formula & theory & remark & result \\
\hline
gas-phase reaction CH3NC(CH3)NCO → CH3NC(CH3)N + CO & CCSD(T)//PBE0-D3(BJ) & not checked against measurements; the program warned about an electronic state; a species has a lower, rearranged form & molar reaction enthalpy at 298 K 330.6 kJ mol⁻¹ \\
the gas-phase reaction WF6 + NH3 → WF5(NH2) + HF & ωB97M(2)//PBE0-D3(BJ) & not checked against measurements & enthalpy change of the reaction at 298 K 42.9 kJ mol⁻¹ \\